Simulation summary

Formula, Symmetry, Case, Functional, Remark, Result
bare wurtzite ZnO(10-10), -, "reaction GaMe3 → GaMe2* + Me* (dissociative adsorption), 1.34 nm² cell", r²SCAN+rVV10, not checked against measurements, adsorption energy before reaction (negative if bound) -1.78 eV; reaction energy (from the separated reactants to the product) -1.85 eV
surface reaction SiH2Cl2* → SiH2Cl* + Cl* over CoSi(100) (Co/Si termination) at a Me-amd coverage of 3.2 per nm², -, "1.56 nm² cell, Me-amd: N,N'-dimethylacetamidinate", optB88-vdW//rev-vdW-DF2, not checked against measurements; it may split as it lands; the layer rearranges into a lower form than its reference; the layer has a lower arrangement that the search missed, reaction energy (each species adsorbed separately) -0.83 eV
titanium monosilicide (TiSi), Pnma, "cleavage on the (100) plane, FeB-type, b < c < a, cut at an interlayer spacing of 0.96 Å, symmetric Ti termination", r²SCAN, r2SCAN probably overstates the clean faces' magnetism, traction (at a rigid opening of 0.15 Å) 15.6 GPa; traction (at a rigid opening of 0.3 Å) 24.7 GPa; traction (at a rigid opening of 0.45 Å) 29.4 GPa; traction (at a rigid opening of 0.6 Å) 31.1 GPa; traction (at a rigid opening of 0.66 Å) 31.2 GPa; traction (at a rigid opening of 0.8 Å) 30.6 GPa
α-SiO2 (quartz) (10-10) with 7.6 vicinal Si–OH per nm², -, "etch step (*O)2SiF2 + HF(g) → (*O)SiF3 + *OH (HF breaking the Si-O back bond; once the site has reacted with 1 HF), A_cell = 1.31 nm²", r²SCAN+rVV10, not checked against measurements, "adsorption energy before reaction (negative if bound) -0.75 eV; reaction energy (from the separated reactants to the product) -0.37 eV; reaction energy (from the separated reactants to the product, at the best site found) -0.63 eV"
Ti diffusion along the Σ11 (113)[1-10] symmetric tilt grain boundary in fcc Ir, -, -, RPBE, the same calculation in r2SCAN missed its lab check, "activation energy including any defect formation (along [1-10]) 2.50 eV; activation energy including any defect formation (along [33-2]) 3.50 eV; activation energy in the easiest direction minus the bulk's -1.65 eV; activation energy in the easiest direction minus the bulk's, plus the segregation energy -1.65 eV"
ruthenium metal (Ru), Fm-3m, "under (111)[1-10] shear, all other stress components relaxed", r²SCAN, past the first instability in r2SCAN, strain energy (at 10.5% shear strain) 72.2 meV/atom; strain energy (at 14% shear strain) 128.5 meV/atom; strain energy (at 17.5% shear strain) 197.3 meV/atom; strain energy (at 21% shear strain) 274.6 meV/atom; strain energy (at 24.5% shear strain) 353.6 meV/atom
4H-SiC, P63mc, "Mg on Si's site next to interstitial C, 4H polytype, charge -1, spin 1/2, on the quasi-cubic site of Si, about Cs symmetry, nucleus: C with 4 Si at 1.86 to 1.90 Å, 3.03 Å from the atom with the most spin, mean of 2 alike", r²SCAN on HSE06 geometries, -, net spin on the atom (in its Voronoi cell) 0.018 electrons
hydroxylated m-ZrO2(001) slab with 7.5 bridge-bonded OH per nm² of surface, -, "N atom (in C6H18N3Zr; bonded to 2 C and Zr; one of 2 alike) of the adsorbed product of the step O-H* + Zr(NMe2)4 → O-Zr(NMe2)3* + HNMe2, areal coverage of 0.93 per square nanometer", r²SCAN ΔSCF on r²SCAN+rVV10 geometries, not checked against measurements; the product may have lower forms, core-level N 1s binding-energy shift (relative to N bonded to 2 C and Zr in gaseous Zr(NMe2)4) -0.49 eV; initial-state part of the N 1s shift (relative to N bonded to 2 C and Zr in gaseous Zr(NMe2)4) 0.42 eV; final-state (screening) part of the N 1s shift (relative to N bonded to 2 C and Zr in gaseous Zr(NMe2)4) -0.91 eV
h-BN, P63/mmc, "Al on B's site next to N on B's site, at the measured lattice, charge +1, spin 1/2, about C1 symmetry, nucleus: B with 3 N at 1.43 to 1.48 Å, 2.47 Å from the atom with the most spin", r²SCAN on HSE06 geometries, -, quadrupole coupling eQVzz/h of ¹¹B 3.47 MHz; net spin on the atom (in its Voronoi cell) 0.010 electrons
wet-etch reaction in which aqueous HF2⁻ breaks the Ge-Ge bond of germanium modeled as a Ge(GeH3)(OH)2-GeH3 cluster, -, "direct reaction in 1 M etchant without forming an adduct, 2 extra explicit solvent waters", r²SCAN-D4/SMD//B3LYP-D4, this method missed its lab check; ωB97M-V's barriers for Ge and SiGe are far above those from measured etch rates, "Gibbs energy barrier at 25 °C (largest rise from the reactants or any minimum reached first) 108.3 kJ/mol; log10 of the Eyring rate per bond in s⁻¹ (25 °C, 1 mol/L of etchant) -6.2"
Hf0.25Zr0.75O2 with the monoclinic P21/c structure and 3.12% cationic substitution by Ti, -, "zero pressure, one Zr24Hf7TiO64 SQS", GGA-PBEsol, not checked against measurements, energy relative to the polar Pca21 phase -55.6 meV per formula unit
reaction Rh(acac)* → Rh(CH3C(O)CHC(CH2)O)* + H* on Rh(100), -, acac: acetylacetonate, RPBE//rev-vdW-DF2, this method puts whole depositions too far uphill, reaction energy (each species adsorbed separately) -0.24 eV